DFT results

methylated amorphous SiO2 (a model of SiOCH), with 2.8 Si-CH3 and 1.4 OH per nm², reaction O-H* + RuCp2 → O-Ru(C5H5)* + CpH (RuCp2 = bis(cyclopentadienyl)ruthenium) at a full inhibitor layer of bis(dimethylamino)dimethylsilane (bound by SiMe2(NMe2)2 + H* → SiC4H12N* + C2H7N; 0.7 per nm²), 1.45 nm² cell, gas at 10 Pa by transition-state theory on HSE06-D3(BJ)//r²SCAN+rVV10 (remark: not checked against measurements; one patch of a glass that a learned potential made; the slab may have a lower form; with estimated vibrations) -> log10 of the site-normalized net reaction rate in s⁻¹ at 150 °C, with competing channels neglected -26.2, log10 of the site-normalized net reaction rate in s⁻¹ at 250 °C, with competing channels neglected -20.3, log10 of the site-normalized net reaction rate in s⁻¹ at 350 °C, with competing channels neglected -16.6
clean TiN(100), reaction [C4H9O3P]H* + HfCl4 → [C4H9O3P]HfCl3* + HCl at a full inhibitor layer of butylphosphonic acid (bound by BuPO3H2 → PC4H10O3* + ½ H2; 5.6 per nm²), 1.78 nm² slab cell, gas phase at 10 Pa by transition-state theory on r²SCAN+rVV10 (remark: not checked against measurements; from a constrained structure, not a true saddle; its electronic state is in doubt; the final products' energy is unknown; with estimated vibrations) -> log10 of the site-normalized net reaction rate in s⁻¹ at 150 °C, with competing channels neglected -56.9, log10 of the site-normalized net reaction rate in s⁻¹ at 250 °C, with competing channels neglected -46.2, log10 of the site-normalized net reaction rate in s⁻¹ at 350 °C, with competing channels neglected -38.9
NH₂/NH-terminated amorphous Si₃N₄ (4.3 NH₂/nm², 4.3 NH/nm²), reaction N-H* + Si2Cl6 → N-Si(SiCl3)Cl2* + HCl, 1.16 nm² slab cell, gas phase at 10 Pa by transition-state theory on HSE06-D3(BJ)//r²SCAN+rVV10 (remark: r2SCAN+rVV10 missed its lab check on sticking probabilities; includes a surface proton's move; its edge-sharing tetrahedra may be unusually reactive; one patch of a glass that a learned potential made; the adsorbed by-product has given its proton to another atom; the slab has a lower form) -> log10 of the site-normalized net reaction rate in s⁻¹ at 150 °C, with competing channels neglected 4.1, log10 of the site-normalized net reaction rate in s⁻¹ at 250 °C, with competing channels neglected 4.1, log10 of the site-normalized net reaction rate in s⁻¹ at 350 °C, with competing channels neglected 3.6, log10 of the site-normalized net reaction rate in s⁻¹ at 450 °C, with competing channels neglected 2.8
OH-terminated amorphous HfO₂ (6.7 OH nm⁻²), reaction C2H5S* + H* → EtSH at a full inhibitor layer of ethanethiol (bound by EtSH + OH* → C2H5S* + H2O; 3.3 per nm²), supercell area of 1.19 nm² by transition-state theory on r²SCAN+rVV10 (remark: this method missed its lab check on layers' densities and losses; one patch of a glass that a learned potential made; the reference surface relaxed to a lower form) -> log10 of the site-normalized net reaction rate in s⁻¹ at 150 °C, with competing channels neglected -8.4, log10 of the site-normalized net reaction rate in s⁻¹ at 250 °C, with competing channels neglected -3.4, log10 of the site-normalized net reaction rate in s⁻¹ at 350 °C, with competing channels neglected 0.0, log10 of the site-normalized net reaction rate in s⁻¹ at 450 °C, with competing channels neglected 2.4
clean Mo(110) surface, reaction MoO2Cl2 → MoOCl2* + O* at a full inhibitor layer of butanal (bound by butanal → C4H7O* + ½ H2; 5.9 per nm²), less one molecule per cell,, 1.54 nm² slab cell, gas phase at 10 Pa by transition-state theory on rev-vdW-DF2//r²SCAN+rVV10 (remark: not checked against measurements; a higher saddle may lie on the way; the adsorbed precursor is ionized, so this holds only at about one per cell; the inhibitors move aside, over an unknown barrier; with estimated vibrations) -> log10 of the site-normalized net reaction rate in s⁻¹ at 250 °C, with competing channels neglected 4.2, log10 of the site-normalized net reaction rate in s⁻¹ at 400 °C, with competing channels neglected 4.2, log10 of the site-normalized net reaction rate in s⁻¹ at 550 °C, with competing channels neglected 2.2
clean Ru(0001) surface, reaction [C4H9S]* + AlCl3 → Cl* + [C4H9S]AlCl2 at a full inhibitor layer of butanethiol (bound by BuSH → C4H9S* + ½ H2; 5.7 per nm²), 1.57 nm² slab cell, gas phase at 10 Pa by transition-state theory on rev-vdW-DF2//r²SCAN+rVV10 (remark: not checked against measurements; from a constrained structure, not a true saddle; the separated products may be too high; the top may be a constrained point on the way into the layer; with estimated vibrations) -> log10 of the site-normalized net reaction rate in s⁻¹ at 150 °C, with competing channels neglected -21.2, log10 of the site-normalized net reaction rate in s⁻¹ at 250 °C, with competing channels neglected -17.1, log10 of the site-normalized net reaction rate in s⁻¹ at 350 °C, with competing channels neglected -14.3
amorphous Al2O3 with 7.2 OH per nm², reaction O-H* + MoCl5 → O-MoCl4* + HCl at a full inhibitor layer of acetylacetone (enol) (bound by Hacac + OH* → C5H7O2* + H2O; 3.6 per nm²), 1.11 nm² cell, gas at 10 Pa by transition-state theory on rev-vdW-DF2//r²SCAN+rVV10 (remark: not checked against measurements; a surface atom is drawn up, over an unknown barrier; an unconfirmed saddle; one patch of a glass that a learned potential made; the adsorbed precursor is ionized, so this holds only at about one per cell; the slab has a lower form; with estimated vibrations) -> log10 of the site-normalized net reaction rate in s⁻¹ at 250 °C, with competing channels neglected -13.9, log10 of the site-normalized net reaction rate in s⁻¹ at 400 °C, with competing channels neglected -11.3, log10 of the site-normalized net reaction rate in s⁻¹ at 550 °C, with competing channels neglected -9.7
clean W(110) surface, reaction Ru(tmm)(CO)3 → C7H5O3Ru* + H* (by C-H scission; Ru(tmm)(CO)3 = tricarbonyl(trimethylenemethane)ruthenium) at a full inhibitor layer of butanal (bound by butanal → C4H7O* + ½ H2; 4.0 per nm²), less one molecule per cell,, 1.48 nm² slab cell, gas phase at 10 Pa by transition-state theory on r²SCAN+rVV10 (remark: not checked against measurements; from a constrained structure, not a true saddle; no path to this product was searched; the inhibitors move aside, over an unknown barrier; the top may be a constrained point on the way into the layer; with estimated vibrations) -> log10 of the site-normalized net reaction rate in s⁻¹ at 150 °C, with competing channels neglected -5.5, log10 of the site-normalized net reaction rate in s⁻¹ at 250 °C, with competing channels neglected -5.2, log10 of the site-normalized net reaction rate in s⁻¹ at 350 °C, with competing channels neglected -4.9
bare Cu(111), reaction Ru(dmbd)(CO)3 → Ru(dmbd)(CO)2* + CO* (Ru(dmbd)(CO)3 = tricarbonyl(2,3-dimethylbutadiene)ruthenium) at a full inhibitor layer of ethanol (bound by EtOH → C2H5O* + ½ H2; 4.7 per nm²), 1.48 nm² cell, gas at 10 Pa by transition-state theory on rev-vdW-DF2//r²SCAN+rVV10 (remark: not checked against measurements; from a constrained structure, not a true saddle; the inhibitors move aside, over an unknown barrier; the product can fall back, so it assumes a further step that takes 1 s; with estimated vibrations) -> log10 of the site-normalized net reaction rate in s⁻¹ at 150 °C, with competing channels neglected -28.8, log10 of the site-normalized net reaction rate in s⁻¹ at 250 °C, with competing channels neglected -26.4, log10 of the site-normalized net reaction rate in s⁻¹ at 350 °C, with competing channels neglected -24.8
a-MoO₃ with 4.1 OH/nm² (Mo native oxide model), reaction Hf(OtBu)4 → Hf(OtBu)3* + OtBu* (Hf(OtBu)4 = tetrakis(tert-butoxo)hafnium), 1.46 nm² slab cell, gas phase at 10 Pa by transition-state theory on rev-vdW-DF2//r²SCAN+rVV10 (remark: this method missed its lab check on sticking probabilities; crowded by its periodic images; from a constrained structure, not a true saddle; one patch of a glass that a learned potential made; the product can fall back, so it assumes a further step that takes 1 s; with estimated vibrations) -> log10 of the site-normalized net reaction rate in s⁻¹ at 150 °C, with competing channels neglected 0.9, log10 of the site-normalized net reaction rate in s⁻¹ at 250 °C, with competing channels neglected -2.6, log10 of the site-normalized net reaction rate in s⁻¹ at 350 °C, with competing channels neglected -5.0, log10 of the site-normalized net reaction rate in s⁻¹ at 450 °C, with competing channels neglected -6.7